gallium on the silicon site near the interface of SiO2 on polar-face Al0.25Ga0.75N, 5.8 Å into the amorphous SiO2 from interface 2, the N face, (000-1), of Al0.25Ga0.75N against SiO2, at a site bonded to 4 O, Fermi level at the VBM of Al0.25Ga0.75N, against α-Ga and Si
functional: r²SCAN
remark: one site in one model; not checked against measurements
formation energy of the 0 charge state: 5.45 eV
formation energy of the -1 charge state: 5.76 eV

NH2 adsorbed on Mo(321) precovered with 3.0 (CH3)3CN per nm², 1.67 nm² cell
functional: optB88-vdW//rev-vdW-DF2
remark: the same calculation in rev-vdW-DF2 missed its lab check on clean surfaces; the layer has a lower arrangement that the search missed; the search may have missed a lower arrangement of the layer
reaction energy of formation from gaseous NH3 and gaseous H2: -1.55 eV

CHC(O)CHC(CH)O* on Ir(100)
functional: optB88-vdW//rev-vdW-DF2
remark: the same calculation in rev-vdW-DF2 missed its lab check
formation energy relative to CH4(g), H2O(g) and H2(g): 4.97 eV

TiO(CH3CH(CH3)O)3 adsorbed on the mixed N/Ti termination of TiN(100)
functional: r2SCAN+rVV10//rev-vdW-DF2
remark: the same calculation in rev-vdW-DF2 missed its lab check
formation energy relative to Ti(s), CH4(g), H2O(g) and H2(g): -1.85 eV

C interstitial near the Al2O3/4H-SiC(0001) interface, 1.1 Å into the amorphous Al2O3 from interface 1, the Si face, (0001), of 4H-SiC against Al2O3, bonded to 1 Al + 2 O at charge +2, bonded to 3 Al + 1 O at charge -2, Fermi level at the VBM of 4H-SiC, against graphite
functional: HISS
remark: one site in one model; not checked against measurements
formation energy of the +2 charge state: 0.77 eV

interstitial In near the interface of amorphous Al2O3 on amorphous InGaZn4O7, 1.6 Å into the amorphous InGaZn4O7 from interface 2, bonded to 5 O at charge +3, bonded to 4 O + 1 Zn at charge +1, Fermi level at the VBM of amorphous InGaZn4O7, against tetragonal In
functional: HISS
remark: one site in one model; includes a wider rearrangement of the stack; the defect moves or rebonds away from this site; not converged with the cell's size; its depth differs with its charge; a hybrid's energy for a metal is a doubtful reference; not checked against measurements
formation energy of the +3 charge state: -8.06 eV

Ti substituting for Hf near the a-HfO2/a-InGaZn4O7 interface, 0.7 Å into the amorphous HfO2 from interface 1, at a site bonded to 5 O, Fermi level at the VBM of amorphous InGaZn4O7, against hcp Ti and hcp Hf
functional: HSE06
remark: one site in one model; a hybrid's energy for a metal is a doubtful reference; not checked against measurements
formation energy of the 0 charge state: 0.72 eV

an O vacancy holding one H in amorphous In-W oxide (In:W = 14:1), mean over sites, Fermi level at the conduction band minimum, against ½O2 and ½H2
functional: HISS
remark: a learned potential made the glass; not checked against measurements; single trapped electrons weren't searched, and may be lower in hybrids
energy required to form the defect in charge state +1: 3.25 eV

Zn on Hf's site near the interface of amorphous HfO2 on amorphous In3GaZn2O8, 2.0 Å into the amorphous HfO2 from interface 1, at a site bonded to 8 O, Fermi level at the VBM of amorphous In3GaZn2O8, against hcp Zn and hcp Hf
functional: r²SCAN
remark: one site in one model; not converged with the cell's size; not checked against measurements
formation energy of the +2 charge state: 8.34 eV

atomic H coadsorbed with a pre-existing Ti adlayer (17.9 atoms nm⁻²) on Al-terminated Al3Ti(110), 1.4 nm² cell
functional: RPBE//rev-vdW-DF2
remark: the same calculation in rev-vdW-DF2 missed its lab check on clean surfaces; the surface itself rearranges; the program warned about an electronic state
ΔEf (vs. H2(g)): -1.13 eV
change in adsorbate binding energy from the clean surface (positive = weakened, negative = strengthened): -1.14 eV

SiHCl2 adsorbed on Si-terminated CoSi2(111) precovered with 5.4 Co per nm², 1.12 nm² cell
functional: rev-vdW-DF2
remark: this method missed its lab check on clean surfaces
formation energy relative to HCl(g), SiH4(g) and H2(g): -3.86 eV
change in adsorbate binding energy from the clean surface (positive = weakened, negative = strengthened): -1.23 eV

SiH3SiH2SiH2 on IrSi(011) (axes b < a < c), Si termination, precovered with 7.6 Si per nm², 1.57 nm² cell
functional: optB88-vdW//rev-vdW-DF2
remark: the same calculation in rev-vdW-DF2 missed its lab check on clean surfaces
reaction energy of formation from gaseous SiH4 and gaseous H2: -0.97 eV

CHCHC on the Ni-terminated (100) surface of δ-Ni2Si (axes b < a < c) bearing 15.3 Si atoms per nm², 1.05 nm² cell
functional: rev-vdW-DF2
remark: this method missed its lab check on clean surfaces
reaction energy of formation from gaseous CH4 and gaseous H2: 3.57 eV
change in adsorbate binding energy from the clean surface (positive = weakened, negative = strengthened): -0.08 eV

NH2 adsorbed on Ru(0001) with a precoverage of 9.8 CO nm⁻², 1.02 nm² cell
functional: rev-vdW-DF2
remark: this method missed its lab check on clean surfaces
reaction energy of formation from gaseous NH3 and gaseous H2: -0.73 eV
change in adsorbate binding energy from the clean surface (positive = weakened, negative = strengthened): 0.01 eV

Rh(CH2CHCH2)(CH2CHCH) adsorbed on the I-precovered (3.0 nm⁻²), Al/Rh-terminated RhAl(110) surface, 1.01 nm² cell
functional: r2SCAN+rVV10//rev-vdW-DF2
remark: the same calculation in rev-vdW-DF2 missed its lab check on clean surfaces
formation energy relative to Rh(s), CH4(g) and H2(g): 5.81 eV
change in adsorbate binding energy from the clean surface (positive = weakened, negative = strengthened): 0.31 eV

O interstitial near the amorphous HfO2/amorphous In2O3 interface, 5.0 Å into the amorphous In2O3 from interface 2, bonded to 2 In + 1 O at charge +2, bonded to 3 In at charge -2, Fermi level at the VBM of amorphous In2O3, against O2 molecules
functional: r²SCAN
remark: one site in one model; includes a wider rearrangement of the stack; not converged with the cell's size; not checked against measurements
formation energy of the -1 charge state: 2.05 eV
formation energy of the -2 charge state: 2.98 eV

adsorbed SiH2CH3 on a NiSi(111) surface terminated by nickel and silicon and already carrying 1.9 acetylacetonate ligands per square nanometer, 1.54 nm² cell, acac: acetylacetonate
functional: rev-vdW-DF2
remark: this method missed its lab check on clean surfaces
formation energy relative to CH4(g), SiH4(g) and H2(g): -0.56 eV

O monovacancy near the interface of ZnO(11-20) capped with amorphous Al2O3, 4.2 Å into the amorphous Al2O3 from interface 1, at a site bonded to 3 Al, Fermi level at the VBM of ZnO, against O2 molecules
functional: r²SCAN
remark: one site in one model; not checked against measurements
formation energy of the 0 charge state: 6.80 eV

Co(CH3N(CH2)CH2CH2N(CH3)CH3) adsorbed on Al/Co-terminated CoAl(110) precovered with 4.4 AlCl per nm², 0.91 nm² cell
functional: r2SCAN+rVV10//rev-vdW-DF2
remark: the same calculation in rev-vdW-DF2 missed its lab check on clean surfaces; the energy of spin polarization is rev-vdW-DF2's; the slab's lower magnetic state isn't used
formation energy relative to Co(s), CH4(g), NH3(g) and H2(g): 5.98 eV

interstitial F in amorphous In-Ga-Zn oxide (In:Ga:Zn = 1:1:4), at a site where it rests at charge -1 as a fluoride ion, with F bonded to Zn at 2.10 Å, Zn at 2.19 Å, Zn at 2.24 Å, In at 2.49 Å, Fermi level at the conduction band minimum, against ½F2
functional: r²SCAN
remark: a learned potential made the glass; not checked against measurements; one site in one model; may include the glass's own relaxation; includes a lasting rearrangement of the glass
energy required to form the defect in charge state -1: -3.50 eV

NiCl adsorbed on Si-terminated NiSi2(111) precovered with 7.8 H per nm², 1.15 nm² cell
functional: optB88-vdW//rev-vdW-DF2
remark: the same calculation in rev-vdW-DF2 missed its lab check on clean surfaces; an adsorbed state may be short-lived
formation energy relative to Ni(s), HCl(g) and H2(g): -0.66 eV
change in adsorbate binding energy from the clean surface (positive = weakened, negative = strengthened): 0.70 eV

CH3N(C)CH2C(CH3)O* on Ni(111)
functional: optB88-vdW//rev-vdW-DF2
remark: the same calculation in rev-vdW-DF2 missed its lab check
formation energy ΔEf with respect to gaseous CH4, NH3, H2O and H2: 4.67 eV

CHCHC adsorbed on Al/Cu-terminated η2-CuAl(001) (axes b < c < a)
functional: optB88-vdW//rev-vdW-DF2
remark: the same calculation in rev-vdW-DF2 missed its lab check
reaction energy of formation from gaseous CH4 and gaseous H2: 4.32 eV

O vacancy near the interface of Hf0.5Zr0.5O2/SiO2 on Si(001), 1.0 Å into the amorphous SiO2 from interface 4, the lower (001) face of Si against SiO2, at a site bonded to 2 Si, Fermi level at the VBM of Si, against O2 molecules
functional: HISS
remark: one site in one model; not checked against measurements
formation energy of the +1 charge state: 6.13 eV
formation energy of the 0 charge state: 5.33 eV

CH2CCH on the Mo/Si-terminated (110) surface of tetragonal MoSi2
functional: optB88-vdW//rev-vdW-DF2
remark: the same calculation in rev-vdW-DF2 missed its lab check
reaction energy of formation from gaseous CH4 and gaseous H2: 2.67 eV

CCC adsorbed on Al/Cu-terminated θ-CuAl2(101)
functional: r2SCAN+rVV10//rev-vdW-DF2
remark: the same calculation in rev-vdW-DF2 missed its lab check; the surface itself rearranges
reaction energy of formation from gaseous CH4 and gaseous H2: 6.38 eV

B* on Rh(211) with 11.2 pre-adsorbed B* per nm², 1.78 nm² cell
functional: rev-vdW-DF2
remark: this method missed its lab check on clean surfaces
reaction energy of formation from gaseous BH3 and gaseous H2: -1.28 eV

SiH3* on Co/Si-terminated CoSi(100) bearing 1.3 pre-adsorbed N,N′-diisopropylacetamidinate (iPr-amd) ligands per nm², 1.56 nm² cell, iPr-amd: N,N'-diisopropylacetamidinate
functional: r2SCAN+rVV10//rev-vdW-DF2
remark: the same calculation in rev-vdW-DF2 missed its lab check on clean surfaces; the slab's lower magnetic state isn't used
reaction energy of formation from gaseous SiH4 and gaseous H2: -1.59 eV

N substituting for O near the a-Al2O3/a-InGaZnO4 interface, 0.4 Å into the amorphous Al2O3 from interface 2, at a site bonded to 2 Al + 2 In, Fermi level at the VBM of amorphous InGaZnO4, against N2 molecules and O2 molecules
functional: r²SCAN
remark: one site in one model; includes a wider rearrangement of the stack; not converged with the cell's size; not checked against measurements
formation energy of the +3 charge state: 2.37 eV

SiH2I adsorbed on Si-terminated tetragonal WSi2(112) precovered with 6.4 Br per nm², 1.24 nm² cell
functional: optB88-vdW//rev-vdW-DF2
remark: the same calculation in rev-vdW-DF2 missed its lab check on clean surfaces; the surface itself rearranges; the layer rearranges into a higher form than its reference, and a lower one may exist; the layer has a lower arrangement that the search missed
formation energy relative to SiH4(g), HI(g) and H2(g): -0.60 eV

adsorbed CN on the Si-terminated (110) surface of Mo3Si at a preadsorbed Si coverage of 17.7 atoms nm⁻², 1.35 nm² cell
functional: rev-vdW-DF2
remark: this method missed its lab check on clean surfaces; the surface itself rearranges; the search may have missed a lower arrangement of the layer
formation energy relative to CH4(g), NH3(g) and H2(g): 2.65 eV
change in adsorbate binding energy from the clean surface (positive = weakened, negative = strengthened): 0.15 eV

extra N atom at an interstitial site near the SiO2/Si3N4 interface, 1.2 Å into the amorphous SiO2 from interface 1, bonded to 1 N at charge +3, bonded to 3 Si at charge -3, Fermi level at the VBM of amorphous Si3N4, against N2 molecules
functional: HSE06
remark: one site in one model; its rebonding leaves an atom further out short of a bond; not converged with the cell's size; not checked against measurements
formation energy of the +3 charge state: 2.83 eV
formation energy of the +2 charge state: 1.89 eV